rhombohedral CaF$_{2}$I$_{2}$Zn (space group R-3m) was studied in PBE, where its volume equals 34.8 Å³ per atom.

tetragonal Cr$_{2}$N$_{2}$NbTa (space group P4mm) (on the lattice of NbWCr2N2) was studied in PBE, where its mean distance to the nearest neighbour equals 2.075 Å and its mean distance from the Ta site to its 5 nearest neighbours equals 2.173 Å.

In4PAs2Sb (space group Pmm2) was studied in mBJ, where its calculated smallest direct gap equals 0.404 eV.

Within PBE, orthorhombic AlAs$_{3}$Ga$_{3}$P (space group Amm2) (+0.8% uniaxial strain along [010]) is found to have an electron effective mass of 0.05 electron masses.

Within PBEsol, tetragonal GaN$_{4}$NbSr$_{2}$ (space group P4mm) is found to have a volume of 14.9 Å³ per atom.

cubic AuInLiSn (space group F-43m) was studied in PET-OMat-S (machine-learned potential), where its volume equals 21.1 Å³ per atom.

Within PBE, tetragonal GeSc$_{2}$SiV$_{2}$ (space group P4mm) (-1% uniaxial strain along [100]) is found to have a lattice constant c of 7.200 Å, a density of 4.780 g/cm³, a mean distance to the nearest neighbour of 2.631 Å, a shortest distance from Ge to its first shell of neighbours of 2.611 Å, a longest distance from Ge to its first shell of neighbours of 2.914 Å and a mean transverse strain of 0.514 %.

Within PBEsol, a nanosheet of ReSSe is found to have a mean distance to the nearest neighbour of 2.431 Å, a height between the outermost atoms of 3.440 Å, a lattice constant a of 3.067 Å and a mean distance from the Re site to its 6 nearest neighbours of 2.472 Å.

MnP-type PtGe (space group Pnma) (+1.6% biaxial strain in the (001) plane) was studied in r2SCAN+rVV10, where its density of states within about 0.2 eV of the Fermi level equals 0.228 states/eV per atom.

tetragonal NbO$_{2}$SSr (space group P4/mmm) was studied in PBE, where its bulk modulus equals 126 GPa.

Sn3S4Se2 (space group P-3m1) (P-3m1 order with 17% unlike pairs) was studied in LDA, where its calculated band gap equals 0.44 eV.

MgCdZn2S4 (space group P3m1) was studied in r2SCAN, where its calculated band gap equals 2.19 eV.

BaPbSn2O6 (space group Cm) was studied in PBEsol (remark: doubtful: it relaxed to a cell whose proportions differ from the given one's by over 8%), where its electron effective mass equals 0.23 electron masses.

Within r2SCAN, tetragonal BaHf$_{2}$O$_{6}$Sr (space group P4/mmm) (remark: doubtful: it includes the strain energy of another functional's geometry) is found to have a formation energy of -3.72 eV per atom.

Within RPBE, orthorhombic N$_{3}$Ti$_{2}$Zr (space group Immm) is found to have a density of states within about 0.2 eV of the Fermi level of 0.427 states/eV per atom.

Within LDA, hexagonal ClGa$_{2}$Sb (space group P-6m2) is found to have a volume of 25.8 Å³ per atom.

tetragonal LiSb (space group P4/mmm) was studied in PET-MAD-S 1.6 (machine-learned potential), where its bulk modulus equals 41 GPa.

Measurements on N4Sn3 (γ, spinel, Fd-3m) find a band gap of 1.55 eV. Within PBE, cubic N$_{4}$Sn$_{3}$ (space group I-43d) is found to have a calculated band gap of 0.24 eV.

Within PBE, trigonal AlFeNP (space group P3m1) (on the lattice of FeAlNAs) is found to have a magnetic moment of 0.97 μB per atom.

chalcopyrite CuGaSe2 (space group I-42d) (at 4 GPa) was studied in SevenNet-l3i5 (machine-learned potential), where its lowest optical phonon at the zone centre (negative if imaginary) equals 52.23 cm⁻¹.

Within PBE, orthorhombic HfMoSi (space group Pnma) is found to have a volume of 16.7 Å³ per atom.

Within PBEsol, trigonal GeMgN$_{2}$ (space group P3m1) (-0.5% biaxial strain in the (0001) plane) (remark: doubtful: the gap is so narrow that the bands may be inverted) is found to have a hole mass (harmonic mean over directions) of 0.378 m_e.

Within r2SCAN, orthorhombic Ge$_{2}$HfSi$_{2}$Ti (space group F222) (-3% uniaxial strain along [100]) is found to have a density of states within about 0.2 eV of the Fermi level of 0.326 states/eV per atom.

orthorhombic Ga$_{2}$HfMn (space group Cmmm) was studied in PBE, where its density of states within about 0.2 eV of the Fermi level equals 0.603 states/eV per atom, its spin polarisation near the Fermi level equals 4.04 % and its largest spin moment on one atom equals 2.595 μB.